{"formula": "gaseous Pt(SiHCl2)(MeCp)(CH3)2", "xc": "ωB97X-D3(BJ)", "dipole moment μ [D]": 3.77}
{"formula": "gaseous ReH", "case": "name: rhenium monohydride", "xc": "ωB97M-V//ωB97X-D3(BJ)", "proportion of Re 6s character in the vertically ionised molecular orbital [%]": 70, "proportion of Re 5d character in the vertically ionised molecular orbital [%]": 28, "r_rms of the orbital vacated on vertical ionisation [Å]": 1.7}
{"formula": "Al(CH3)2Cl* → Al(CH3)2* + Cl* on Mo(110)", "xc": "RPBE//rev-vdW-DF2", "remark": "it probably has a faster way to split", "activation energy (E_a) relative to the adsorbed reactant state [eV]": 0.02, "energy of the activated complex relative to the reactant in the gas phase [eV]": -0.78}
{"formula": "OH neutral loss (W(OH)4⁻ → W(OH)3⁻, gas phase)", "xc": "ωB97M-V//ωB97X-D3(BJ)", "remark": "not checked against measurements", "0 K dissociation energy [eV]": 4.41}